Calculated properties

With DFT (PBEsol), we obtain for Ti3GeC2 MAX phase (face: (0 0 1), rich: C) a surface energy of the most stable (001) termination in the C-rich limit of 1.83 J/m² and a WF of the (001) termination with the lowest surface energy at the C-rich chemical potential limit of 5.37 eV.